First-principles data

| crystal | system | theory | remark | result |
|---|---|---|---|---|
| bare AlN(10-10) | C atom (bonded to H, 2 C and Ru; one of 7 alike) of intact adsorbed Ru(EtCp)2, coverage 0.59 per nm² | HSE06 ΔSCF on r2SCAN+rVV10 geometries | not checked against measurements; partly dissociated, with a bond stretched by over 18% | core-level C 1s binding-energy shift (relative to C bonded to H, 2 C and Ru in gaseous Ru(EtCp)2, a mean over 7 such atoms) -0.50 eV |
| Σ5 (670)_1/(92̄0)_2 ATGB (rotation axis [001]) in FCC Rh | - | r²SCAN | - | largest interstitial site radius, taken to the nearest atomic centre rather than the atom's surface 2.20 angstrom |
| a-In-Mg-O (In:Mg = 5:1) containing an H_i defect | q = +1, hydroxyl site: O coordinated by In (2.13 Å), In (2.14 Å), In (2.30 Å), next O 1.42 Å away from H | r²SCAN | a learned potential made the glass; this method's wavenumbers just missed their lab check | ω(O-H), harmonic stretch 2309 1/cm; R_O-H 1.035 angstrom; QTAIM charge of H 0.63 e |
| Al(N(CH3)2)I2 adsorbed on Al/Cu-terminated θ-CuAl2(101) | - | detailed balance with unit sticking on optB88-vdW//rev-vdW-DF2 | the same calculation in rev-vdW-DF2 missed its lab check on binding energies | log10(k_des/s⁻¹) at 200 °C -6.1; log10(k_des/s⁻¹) at 300 °C -1.8; log10(k_des/s⁻¹) at 400 °C 1.1 |